Calculated properties

SevenNet-l3i5 (machine-learned potential) run on Cs₂La₂ZnCdTe₆ (Amm2, orthorhombic) finished: mean atomic volume = 41.1 Å³/atom